cubic Y2O3 in Ia-3, germanium-oxygen pair (Ge_{Y}–O_{i}), charge 0, spin 1/2, on the Y site with 6 O at a mean 2.28 Å, about C1 symmetry, nucleus: Y with 7 O at 2.17 to 3.03 Å, 2.17 Å from the atom with the most spin
functional: hybrid DFT (HSE06)
remark: this charge is never the stable one; the isotropic part lacks core polarization
isotropic ⁸⁹Y hyperfine coupling a: 4.39 MHz
axial ⁸⁹Y hyperfine coupling b (A∥ = a + 2b): -0.33 MHz